[GGA-PBEsol] ScCu4Al in F-43m: formation energy per atom = -0.31 eV per atom
[GGA-PBEsol] LaAuZnSb2 in P3m1: formation energy per atom = -0.57 eV per atom
[SevenNet-l3i5+D3(BJ) (machine-learned potential)] SrPbSO6 in P312: formation energy per atom = -1.40 eV per atom
[HSE] BeHgSn2As4 in I-42m: formation energy per atom = -0.16 eV per atom